DFT results

At the r²SCAN level, YB6 in Pm-3m shows a R at 800 nm of 86 % and a reflectance difference between polarizations at 800 nm of 0 points.